Calculated properties

compound, case, functional, remark, result
beta-SiC, indium replacing silicon, r2SCAN with HSE06 band edges + a polaron self-interaction correction, may be too deep; this method missed its lab check, acceptor level (0/−1) above Ev 0.59 eV; acceptor level (0/−1) below Ec 1.64 eV
amorphous InGaZnO4, "H atom (of a hydroxyl; nearest O at 0.978 and 2.25 Å; its O has Ga at 1.93 Å (which has 4 O), Ga at 1.95 Å (5 O)) at interstitial H (charge +1; as a hydroxyl; nearest metals Ga at 2.4 Å, Ga at 2.5 Å, Zn at 2.7 Å, Ga at 3.0 Å and Ga at 3.1 Å)", HSE06 on r2SCAN geometries, "such values missed their lab check, which had only other elements; a learned potential made the glass", NQCC C_Q for ²H 0.261 MHz; electric field gradient asymmetry parameter 0.08
the gas-phase reaction Ge(CF3)Cl3 → Ge(CF3)Cl2 + Cl, -, a collision-limit estimate on CCSD(T)//PBE0-D3(BJ), not checked against measurements, "maximum possible log10 k∞ at 200 °C, k∞ in s⁻¹ -24.5; maximum possible log10 k∞ at 300 °C, k∞ in s⁻¹ -17.1; maximum possible log10 k∞ at 400 °C, k∞ in s⁻¹ -12.0"
elementary step Mo(NH2)F2* → MoF2* + NH2* on the Mo/N termination of β-Mo2N(001), -, harmonic transition-state theory on RPBE//rev-vdW-DF2, -, "log10 of the rate constant of the forward reaction in s⁻¹ at 200 °C 3.5; log10 of the rate constant of the forward reaction in s⁻¹ at 300 °C 5.1; log10 of the rate constant of the forward reaction in s⁻¹ at 400 °C 6.3; common logarithm of the rate constant of the back reaction in s⁻¹ per site, at 300 °C and unit coverages 9.0"
wurtzite-structure GaN containing 12.5 at.% zinc and 12.5 at.% tin relative to total cations, "stress-free, one quasi-random Ga36Zn6Sn6N48 cell, single domain", LDA, not checked against measurements, "piezoelectric stress constant e33 0.96 C m⁻²; piezoelectric stress constant e31 -0.52 C m⁻²; piezoelectric stress constant e15 -0.35 C m⁻²; piezoelectric stress constant e31,f of a clamped thin film -0.79 C m⁻²"
AlCl overlayer on Mo(111), 1.2 nm² cell, rev-vdW-DF2, at best metastable in rev-vdW-DF2, electron work function at a surface coverage of 0.8 nm⁻² 4.47 eV; average Bader charge per adsorbate at a coverage of 0.8 nm⁻² 0.03 e
ligand substitution [Pd(H2O)4]²⁺ + C2H7NO ⇄ [Pd(C2H7NO)(H2O)2]²⁺ + 2 H2O in aqueous medium, "ligand, in any protonation state: ethanolamine", LC-ωPBE-D3(BJ)/SMD//B3LYP-D4 with no outer waters, the same calculation in ωB97M-V/SMD missed its lab check; the method's mean absolute error on like measurements is 8.8 log units, decadic logarithm of the complexation constant at 25 °C 18.6
reaction 1/3 Al(C2H5)3(g) + IrCl(CO)3(g) → Ir(s) + 1/3 AlCl3(g) + 1/2 C2H4(g) + 1/2 C2H6(g) + 3 CO(g), -, RPBE//rev-vdW-DF2, "this method missed its lab check, putting depositions too far uphill", E_elec(products) − E_elec(reactants) 1.04 eV; reaction free energy at 200 °C with each gas at 1 bar -1.03 eV; reaction free energy at 300 °C with each gas at 1 bar -1.43 eV; reaction free energy at 400 °C with each gas at 1 bar -1.81 eV